First-principles data

Crystal, Space group, Case, Functional, Result
Mg-La-Ga compound MgLaGa, "P31m, no. 157", "Li substitutional on Mg, 1 out of 9", PBE, density of states within about 0.4 eV of the Fermi level 0.524 states/eV per atom
TaNbN, P31m, -, LDA, density of states within about 0.4 eV of the Fermi level 0.406 states/eV per atom
Ni-Cu-Al compound NiCuAl₂, "P4/mmm, no. 123", -, PBE, density of states within about 0.4 eV of the Fermi level 0.244 states/eV per atom
strontium gold germanide SrAu₂Ge₂, "Fmmm, no. 69", -, SCAN, density of states within about 0.4 eV of the Fermi level 0.331 states/eV per atom
ordered Zr₀.₂₅Ti₀.₇₅N, "Pm3̄m, no. 221", -, vdW-DF-cx, density of states within about 0.4 eV of the Fermi level 0.423 states/eV per atom
Sn₃GeTe₂S₂Se₄, -, two-dimensional (2D) nanosheet, r2SCAN, density of states within about 0.4 eV of the Fermi level 0.197 states/eV per atom
rhenium molybdenum oxide Re₂MoO₉, "Cmmm, no. 65", -, vdW-DF-cx, density of states within about 0.4 eV of the Fermi level 0.310 states/eV per atom
ordered Ta₀.₅Nb₀.₅C, "P6̄m2, no. 187", "neutral B at an interstitial site, supercell size: 48 atoms", r2SCAN, density of states within about 0.4 eV of the Fermi level 0.355 states/eV per atom
tungsten iridium oxide WIr₃O₈, "Immm, no. 71", "Al substitutional on Ir (site 1 of 2), 1 out of 6", BLYP, density of states within about 0.4 eV of the Fermi level 0.447 states/eV per atom
La-Pt-Au compound La₂PtAu, "Amm2, no. 38", -, r²SCAN+rVV10, density of states within about 0.4 eV of the Fermi level 0.742 states/eV per atom
hafnium niobium sulfide HfNbS₄, "P3̄m1, no. 164", "neutral vacancy on the Hf sublattice, supercell size: 24 atoms", revTPSS, density of states within about 0.4 eV of the Fermi level 0.665 states/eV per atom
orthorhombic nickel germanide, -, "(010) facet, 5.2 Å thick film", PBE+rVV10L, density of states within about 0.4 eV of the Fermi level 0.575 states/eV per atom
Li₅TiNAs₂, "P4/mmm, no. 123", "Zr substitutional on Ti, 1 out of 4", r2SCAN, density of states within about 0.4 eV of the Fermi level 0.123 states/eV per atom
Sn₄Te₃S₃Se₂, -, two-dimensional (2D) nanosheet, PBEsol, density of states within about 0.4 eV of the Fermi level 0.207 states/eV per atom; energy of mixing from Sn2S3Se and Sn2Te3Se as such sheets 19.99 meV/atom
Mo₂GaC MAX phase, "P6₃/mmc, no. 194", "neutral vacancy on the C sublattice, supercell size: 32 atoms", PBEsol, density of states within about 0.4 eV of the Fermi level 0.529 states/eV per atom
titanium zirconium nitride TiZr₂N₃, "P3̄m1, no. 164", -, optB88-vdW, density of states within about 0.4 eV of the Fermi level 0.369 states/eV per atom